First-principles data

- clean Si(111)-2×2 with adatoms, band of the antisymmetric Si-H stretch of SiH2 bonded to two Si (one mode per cell) at the reacting site after the step Si2H6(g) → Si2H5* + H* (at an adatom and the nearest rest atom (bare Si and bare Si)), lateral cell size 1.5 nm²: r2SCAN+rVV10 (remark: the product may have lower forms) ν̃_harm 2178 1/cm, anharmonic wavenumber estimated from a Morse potential 2100 1/cm, harmonic frequency with H replaced by D 1573 1/cm
- pristine β-Si$_3$N$_4$(0001), band of the C-H stretch of CH3 bonded to C (the 3rd highest in wavenumber of 3 such; one mode per cell) at the reacting site after the step Hf(NEtMe)4 → Hf(NEtMe)3* + NEtMe*, lateral cell size 1.5 nm²: rev-vdW-DF2 (remark: such values missed their lab check in r2SCAN+rVV10; the product may have lower forms) ν̃_harm 2825 1/cm
- indium gallium zinc oxide (P2/m, #10), native O interstitial, Ga and Zn ordered in rows, charge 0, C1 but nearly Cs symmetry, local vibrational mode: the only one, mainly a stretch of O-O: PBEsol at r2SCAN's lattice (remark: its lab check passed, but had no case like this) ν$_{harm}$ 976 1/cm
- hydroxylated α-Al2O3(0001), with 15.3 bridging OH per nm², band of the bend of OH bonded to two Al (the 4th highest in wavenumber of 5 such; one mode per cell) at the reacting site after the step O-H* + MoCl5 → O-MoCl4* + HCl, 1.4 nm² cell: DFT (PBEsol) (remark: such values missed their lab check in r2SCAN+rVV10; the product may have lower forms) ν̃_harm 822 1/cm